Simulation summary

Within LDA, Ti₆C₅ (C2/m) is found to have a volume of 10.6 Å³ per atom.